Calculated properties

We ran DFT-LDA on the (11-20) CGaTi2 surface (R-3m) (9.1 Å thick film) and found that its electronic density of states near the Fermi level (within about 0.2 eV) is 0.724 states/eV per atom.
When PtAg2Cu3 (R3m) is calculated with DFT (PBEsol), the electronic density of states near the Fermi level (within about 0.2 eV) is 0.334 states/eV per atom, the G_VRH is 57.06 GPa, the VRH-averaged elastic modulus E is 153.4 GPa, the elastic stiffness coefficient c11 is 266.5 GPa, the elastic stiffness coefficient c12 is 131.3 GPa and the elastic stiffness coefficient c13 is 104.1 GPa.
When the (10-10) Ga2LaPd2Sc surface (P-3m1) (15.4 Å thick film) is calculated with r2SCAN meta-GGA, the electronic density of states near the Fermi level (within about 0.2 eV) is 0.736 states/eV per atom.
We ran r2SCAN+SOC on AuPd2Zr (I4/mmm) and found that its electronic density of states near the Fermi level (within about 0.2 eV) is 0.324 states/eV per atom and its ⟨v_F⟩ is 5.898 10⁵ m/s.
We ran DFT (PBEsol) on the (10-10) CScSnZr surface (P6_3mc) (11.6 Å thick film) (remark: doubtful) and found that its electronic density of states near the Fermi level (within about 0.2 eV) is 0.482 states/eV per atom.
We ran DFT (PBEsol) on a film, in (001) orientation, of Mo11V (roughly 13 Å in thickness, corresponding to a {110} face of the cubic parent) and found that its electronic density of states near the Fermi level (within about 0.2 eV) is 0.714 states/eV per atom.
We ran r2SCAN meta-GGA on the (010) Mo2V3W3 surface (Immm) (4.4 Å thick film) (remark: doubtful: the k-mesh, or the interpolation on it, may be too coarse) and found that its electronic density of states near the Fermi level (within about 0.2 eV) is 1.161 states/eV per atom.
We ran HSE06 hybrid DFT on CoPd5 (Cmmm) and found that its electronic density of states near the Fermi level (within about 0.2 eV) is 0.362 states/eV per atom, its spin polarisation near the Fermi level is -49.95 % and its maximum local spin moment is 2.551 μ_B.
When the (100) surface of In5Ge (Cmmm) (10.6 Å film) is calculated with HSE06 hybrid DFT, the electronic density of states near the Fermi level (within about 0.2 eV) is 0.284 states/eV per atom.
We ran r2SCAN meta-GGA on IrPdRu (P3m1) and found that its electronic density of states near the Fermi level (within about 0.2 eV) is 1.016 states/eV per atom.
When the (100) surface of BaPtAuBiSb (P21/m) (9.8 Å film) is calculated with r2SCAN+SOC, the electronic density of states near the Fermi level (within about 0.2 eV) is 0.408 states/eV per atom.
When the (111) OSn2Ti6 surface (Fm-3m) (14.3 Å thick film) is calculated with BEEF-vdW, the electronic density of states near the Fermi level (within about 0.2 eV) is 1.323 states/eV per atom.
We ran BEEF-vdW on AlCu5Pt4 (P-1) and found that its electronic density of states near the Fermi level (within about 0.2 eV) is 0.323 states/eV per atom.
When the (100) Nb2TaW8 surface (C2/m) (7.8 Å thick film) is calculated with r2SCAN meta-GGA, the electronic density of states near the Fermi level (within about 0.2 eV) is 0.887 states/eV per atom.
When a film, in (110) orientation, of AgInPtSc (ca. 12 Å thick, outermost silver exchanged for mercury) is calculated with DFT (PBEsol) (remark: doubtful), the electronic density of states near the Fermi level (within about 0.2 eV) is 0.517 states/eV per atom.
When the (110) surface of Sc4HfPd5 (P4/mmm) (9.2 Å film) is calculated with HSE06 hybrid DFT (remark: doubtful), the electronic density of states near the Fermi level (within about 0.2 eV) is 0.543 states/eV per atom.
We ran DFT (PBEsol) on the (001) surface of MoNiB2 (Pnma) (8.9 Å film) and found that its electronic density of states near the Fermi level (within about 0.2 eV) is 0.373 states/eV per atom.
We ran DFT (PBEsol) on the (101) Ga2TiZr2 surface (P4/mbm) (6.6 Å thick film) and found that its electronic density of states near the Fermi level (within about 0.2 eV) is 1.110 states/eV per atom, its spin polarisation near the Fermi level is -1.24 % and its maximum local spin moment is 0.200 μ_B.
When ScNbSi (P4/nmm) is calculated with DFT (PBEsol), the electronic density of states near the Fermi level (within about 0.2 eV) is 0.959 states/eV per atom.
When the (11-20) Ag2AlCuSc4 surface (R-3m) (9.5 Å thick film) is calculated with HISS, the electronic density of states near the Fermi level (within about 0.2 eV) is 0.500 states/eV per atom.
We ran mBEEF on a film, in (001) orientation, of Fe2Pt2V (film thickness ca. 8 Å, Miller indices {110} in the underlying tetragonal lattice, Ir substitution at the outermost Pt positions) (remark: doubtful) and found that its electronic density of states near the Fermi level (within about 0.2 eV) is 0.805 states/eV per atom, its spin polarisation near the Fermi level is -35.24 % and its maximum local spin moment is 3.099 μ_B.
When GdSn2Zn (P4/nmm) is calculated with DFT (PBEsol), the electronic density of states near the Fermi level (within about 0.2 eV) is 0.478 states/eV per atom, the spin polarisation near the Fermi level is -16.76 %, the G_VRH is 39.38 GPa, the VRH-averaged elastic modulus E is 98.89 GPa, the elastic stiffness coefficient c11 is 117.3 GPa and the elastic stiffness coefficient c12 is 49.86 GPa.
When the (110) Ba2MgSr8 surface (C2/m) (12.1 Å thick film) is calculated with HSE06 hybrid DFT, the electronic density of states near the Fermi level (within about 0.2 eV) is 1.227 states/eV per atom.
We ran HSEsol on the (11-20) CoNi3Pt surface (R3m) (6.4 Å thick film) and found that its electronic density of states near the Fermi level (within about 0.2 eV) is 0.214 states/eV per atom, its spin polarisation near the Fermi level is 21.49 % and its maximum local spin moment is 2.222 μ_B.
We ran r2SCAN+SOC on the (010) BaInPd surface (C2/m) (4.7 Å thick film) and found that its electronic density of states near the Fermi level (within about 0.2 eV) is 0.546 states/eV per atom.
When CaNi2SiAs (I4mm) is calculated with r2SCAN-L, the electronic density of states near the Fermi level (within about 0.2 eV) is 0.631 states/eV per atom.
When Al2GaRu3 (Cmmm) is calculated with OFR2, the electronic density of states near the Fermi level (within about 0.2 eV) is 0.812 states/eV per atom.
When the (010) surface of Sc6AsS5 (C2/m) (11.0 Å film) is calculated with r2SCAN+rVV10, the electronic density of states near the Fermi level (within about 0.2 eV) is 0.461 states/eV per atom.
When Mo2W3 (Fmmm) is calculated with r2SCAN+rVV10, the electronic density of states near the Fermi level (within about 0.2 eV) is 0.468 states/eV per atom.
When Sc2AsSe (R-3m) is calculated with DFT-LDA, the electronic density of states near the Fermi level (within about 0.2 eV) is 0.438 states/eV per atom and the ⟨v_F⟩ is 5.354 10⁵ m/s.
When a nanosheet of Mo2ReSSe5 (Cm) (N = 2 layers) is calculated with optB88-vdW, the electronic density of states near the Fermi level (within about 0.2 eV) is 0.585 states/eV per atom.
When the (111) AlY3 surface (Pm-3m) (8.2 Å thick film) is calculated with r2SCAN meta-GGA, the electronic density of states near the Fermi level (within about 0.2 eV) is 1.145 states/eV per atom.